Simulation summary

Formula, Space group, Case, Theory, Result
MnRu2Sb, Fm-3m, -, SevenNet-0 (machine-learned potential), lowest zone-center optical phonon frequency (negative if imaginary) 44.13 cm-1
scandium nickel antimonide (Sc2NiSb), "Amm2, No. 38", -, DFT-PBEsol, lowest zone-center optical phonon frequency (negative if imaginary) 94.22 cm-1
WGeSi, P4/mmm, -, DFT-PBEsol, lowest zone-center optical phonon frequency (negative if imaginary) 125.3 cm-1; basal-plane resistivity due to electron-phonon scattering at 300 K 27.31 μΩ cm; c-axis ρe-ph at 300 K 15.48 μΩ cm; electron-phonon mass enhancement parameter λ 0.151; electron mean free path λ (300 K) 18.99 nm
Hg4Zn2S3Se3, "P3m1, No. 156", -2.25% isotropic strain within the (0001) plane, Stillinger-Weber (force field), lowest zone-center optical phonon frequency (negative if imaginary) 26.82 cm-1
ZrPtSe3Te, P3m1, -, r²SCAN+D3(BJ), lowest zone-center optical phonon frequency (negative if imaginary) 25.99 cm-1
half-Heusler TiIrAs, F-43m, at 4 GPa, DFT (r2SCAN), lowest zone-center optical phonon frequency (negative if imaginary) 209.2 cm-1
wurtzite BeS, "P63mc, No. 186", -, DFT-PBEsol, lowest zone-center optical phonon frequency (negative if imaginary) 156.8 cm-1
Ru-Ni compound Ru5Ni, "P-6m2, No. 187", +3.6% strain applied along the [1-100] axis, DFT (r2SCAN), lowest zone-center optical phonon frequency (negative if imaginary) 80.46 cm-1
calcium ruthenium platinum silicide (CaRuPtSi2), "I-4m2, No. 119", -, DFT (LDA), lowest zone-center optical phonon frequency (negative if imaginary) 148.2 cm-1
Sr-Mg-Cu compound SrMgCu2, "R-3m, No. 166", -, MACE-MPA-0 (machine-learned potential), lowest zone-center optical phonon frequency (negative if imaginary) 77.56 cm-1
Rh2O3(II)-type Ga2O3, -, +1% isotropic strain within the (010) plane, DFT (r2SCAN), lowest zone-center optical phonon frequency (negative if imaginary) 137.2 cm-1
Sr-Au-Ag compound Sr2AuAg, "P4/mmm, No. 123", -, hybrid DFT (HSE06), lowest zone-center optical phonon frequency (negative if imaginary) 52.93 cm-1
Cs2PbCl4Br2, I4/mmm, on the lattice of Cs2GeCl4Br2, hybrid DFT (HSE06), lowest zone-center optical phonon frequency (negative if imaginary) 31.17 cm-1
yttrium rhodium silicide (YRhSi), "P4/nmm, No. 129", -, DFT (r2SCAN), lowest zone-center optical phonon frequency (negative if imaginary) 130.9 cm-1
Ga3AlN3P, "P3m1, No. 156", -, SevenNet-0 (machine-learned potential), lowest zone-center optical phonon frequency (negative if imaginary) 73.19 cm-1
Na6OS2, "P-3m1, No. 164", -, DFT (r2SCAN), lowest zone-center optical phonon frequency (negative if imaginary) -82.81 cm-1; average ε∞ 3.487; long-wavelength refractive index n∞ averaged over polarisation directions 1.867; double refraction (ne − no) 0.016